Task: estimate the DFT-r2SCAN result for the neutral point defect V(Pd) (site 8 of 8) in Pd4Au2Ag (P1) (28-atom host supercell).
Answer: DOS near E_F (about ±0.4 eV) 0.934 states/eV per atom

Task: estimate the DFT-r2SCAN result for Sr2Pd (100) (I4/mcm) (d_slab = 14.9 Å).
Answer: nearest-neighbor distance averaged over all atoms 3.045 angstrom, film thickness (nucleus to nucleus) 14.03 angstrom and minimum interatomic distance 2.975 angstrom

Task: estimate the DFT-HSE06 result for WMo2VTe8 (Pmm2).
Answer: max. atomic spin moment m_s 1.760 Bohr magnetons

Task: estimate the PBEsol+DMFT result for SrMn2F6 (10-11) (P-31m) (d_slab = 14.0 Å).
Answer: calculated bandgap 6.46 eV

Q: What does DFT-PBEsol give for the (010) surface of PtAu4Ag (Cmc21) (14.8 Å film) (remark: doubtful: this method may have relaxed the cell to another structure than the given one)?
A: The surface energy is 1.23 J m⁻².

Q: What does r2SCAN+D3(BJ) give for HfTaSnSe6 (Cm)?
A: The unit-cell edge length a is 14.00 angstrom, the lattice constant b is 3.679 angstrom, the unit-cell parameter c is 8.991 angstrom, the ρ_calc is 7.064 g/cc, the nearest-neighbor distance averaged over all atoms is 2.624 angstrom and the interaxial angle β in the conventional cell is 104.9 °.

Task: estimate the DFT-r2SCAN result for the point defect Cl(S) in a sheet of Cu2VS4 (1 out of 16).
Answer: unit-cell edge length a 5.392 angstrom, thickness t measured between outermost atomic centres 2.655 angstrom, mean dopant–neighbour distance over the 3 closest atoms 2.450 angstrom and ΔA_atom/A_atom -0.223 %

Q: What does r2SCAN+rVV10 give for PbCdSn2Se4 (Pm)?
A: The unit-cell edge length a is 4.240 angstrom, the lattice constant b is 4.221 angstrom and the unit-cell parameter c is 11.89 angstrom.

Task: estimate the DFT-HSE06 result for Cu substituting for Mn (next to 3 Br and 3 Cl) in Mn2Cl2BrI (Cm) (1 in 8) (remark: doubtful: it includes the strain energy of another functional's geometry).
Answer: energy of substitution 2.94 eV

Task: estimate the DFT-r2SCAN result for Ni2Cu (001) (C2/c) (d_slab = 10.1 Å).
Answer: magnetic moment 0.43 μB per atom

Task: estimate the DFT-HSE06 result for InAu7Ge2 (100) (I4/mmm) (d_slab = 8.7 Å) (remark: doubtful: it includes the strain energy of another functional's geometry).
Answer: surface energy 0.46 J m⁻²

Task: estimate the LAK result for NaSrBi (P-62m).
Answer: electron band mass 0.06 m₀

Task: estimate the DFT (LDA) result for Mo8MgAl39 (C2).
Answer: DOS near E_F (about ±0.4 eV) 0.207 states/eV per atom

Q: What does DFT-r2SCAN give for Ca6Pt5Au (001) (Immm) (d_slab = 14.7 Å)?
A: The nearest-neighbor distance averaged over all atoms is 2.940 angstrom, the film thickness (nucleus to nucleus) is 12.59 angstrom and the minimum interatomic distance is 2.869 angstrom.

Task: estimate the MACE-MPA-0 (machine-learned potential) result for RhCo2Ni2Al5 (P4/mmm).
Answer: minimum optical phonon frequency ω_min at the Γ point (imaginary modes negative) 87.04 cm⁻¹

Task: estimate the DFT-r2SCAN result for C substituting for N (site 2 of 5) in Ga2Al4N5As (Cm) (1 in 10).
Answer: unit-cell edge length a 17.47 angstrom, lattice constant b 3.182 angstrom, unit-cell parameter c 5.343 angstrom, mean dopant–neighbour distance over the 4 closest atoms 1.957 angstrom and relative variation of the volume per atom 0.437 %